DFT results

* half-Heusler NdPdBi (110) with a pyrite-type CuS2 (110) overlayer: r²SCAN+rVV10 with HSE06 band edges (remark: this method failed a lab check: a barrier's change between two metals on one substrate; 4f levels left out) electron barrier height 0.439 eV, hole barrier height -0.225 eV